DFT results

[r²SCAN] sapphire (alumina), Ge_Al-H_i complex, charge 0, C3 symmetry, atom: the defect's H, with 1 Ge as neighbours: Einstein wavenumber ν̃_E in the stiffest direction with the remaining atoms held fixed = 2337 1/cm, Einstein wavenumber along the intermediate principal axis (all other atoms fixed) = 1221 1/cm, Einstein wavenumber along the softest principal axis (all other atoms fixed) = 1220 1/cm
[r²SCAN] silicon-I, C_Si-S_Si complex, charge 0, C3v symmetry, atom: the defect's C, with 3 Si as neighbours: Einstein wavenumber ν̃_E in the stiffest direction with the remaining atoms held fixed = 724 1/cm, Einstein wavenumber along the intermediate principal axis (all other atoms fixed) = 712 1/cm, Einstein wavenumber along the softest principal axis (all other atoms fixed) = 337 1/cm
[r²SCAN] zinc-blende SiGe [F-43m], interstitial Si, an ordered alloy, charge +2, Td symmetry, atom: the defect's Si, with 4 Si and 6 Ge as neighbours (remark: further local modes may be missing): Einstein wavenumber ν̃_E in the stiffest direction with the remaining atoms held fixed = 235 1/cm, Einstein wavenumber along the intermediate principal axis (all other atoms fixed) = 234 1/cm, Einstein wavenumber along the softest principal axis (all other atoms fixed) = 233 1/cm
[RPBE at r²SCAN's lattice] β-silicon nitride [P63/m], O_N-V_N complex, charge -1, Cs symmetry, atom: the defect's O, with 2 Si as neighbours: Einstein wavenumber ν̃_E in the stiffest direction with the remaining atoms held fixed = 828 1/cm